Within WC, a (001) film of Au6Cu5In (about 13 Å thick ({110} on the underlying cubic axes), with Ag for the outermost Au) is found to have a density of states within about 0.2 eV of the Fermi level of 0.276 states/eV per atom.

A (10-10) slab of Ba-Al compound Ba2Al (P-62m) (22.7 Å thick film) was studied in r2SCAN, where its density of states within about 0.2 eV of the Fermi level equals 1.040 states/eV per atom.